Simulation summary

strontium lanthanum titanium oxide (SrLaTi₂O₆) in #121, neutral missing Ti atom, 40 atoms per supercell, pure elements as reference by PET-MAD-S 1.6 (machine-learned potential) → formation energy 3.49 eV
As₅Ga₆P in #5, neutral missing Ga atom (site 2 of 3), 36 atoms per supercell, pure elements as reference by PET-OMAD-S (machine-learned potential) → formation energy 3.02 eV
indium gallium phosphide (InGa₅P₆) in #115, neutral In antisite on the Ga site (site 3 of 3), 24 atoms per supercell, pure elements as reference by r²SCAN → formation energy 0.47 eV
Zr2Pt2GaAl in P-6m2, neutral Ga-on-Zr antisite, 36-atom cell, from the pure elements by LDA (remark: doubtful: it includes the strain energy of another functional's geometry) → formation energy 1.52 eV
intermetallic CaPd₄In₂Sn in #166, neutral Ca antisite on the In site, 32 atoms per supercell, pure elements as reference by HSE06 (remark: doubtful: it includes the strain energy of another functional's geometry) → formation energy -0.09 eV
AlC₂N₂Nb₃ in #156, neutral missing N atom (next to 3 Al and 1 Nb), 32 atoms per supercell, pure elements as reference by OFR2 (remark: doubtful: it includes the strain energy of another functional's geometry) → formation energy 3.97 eV
intermetallic TaFePt₁₄ in #123, neutral interstitial C atom, 32 atoms per supercell, pure elements as reference by LDA (remark: doubtful: it includes the strain energy of another functional's geometry) → formation energy 1.48 eV
PtS₄Se₂Sn₂, neutral missing Se atom (next to 1 Pt and 2 Sn) in a sheet, 27 atoms per supercell, pure elements as reference by rev-vdW-DF2 (remark: doubtful: it includes the strain energy of another functional's geometry) → formation energy 1.51 eV
intermetallic Ti₆PtAu in #200, neutral missing Au atom, 32 atoms per supercell, pure elements as reference by r²SCAN → formation energy 4.42 eV
AsSbSe₂Y₄ in #10, neutral missing Y atom (next to 2 As, 1 Sb and 3 Se), 32 atoms per supercell, pure elements as reference by r²SCAN → formation energy 2.28 eV
O₆SrTeZr in #149, neutral missing O atom, 27 atoms per supercell, pure elements as reference by PBEsol → formation energy 3.02 eV
barium magnesium fluoride (Ba₂MgF₆) in #164, neutral interstitial Li atom, 27 atoms per supercell, pure elements as reference by r²SCAN → formation energy 1.98 eV